{"compound": "AlCu", "space_group": "P6/mmm", "observed": "AlCu (C2/m): band gap 0 eV (metallic, no gap)", "method": "HSEsol", "computed bandgap energy [eV]": 0.0}
{"compound": "Ag2F6GaHg", "space_group": "C2/m, #12", "method": "r²SCAN", "remark": "without LO-TO splitting", "highest optical phonon frequency at Γ [cm-1]": 533}
{"compound": "NOSb", "space_group": "P3_2, #145", "method": "RS-DDH", "computed bandgap energy [eV]": 2.7}
{"compound": "CaCu2S2Se2Si", "space_group": "Fmm2, #42", "method": "r²SCAN", "compression modulus [GPa]": 64}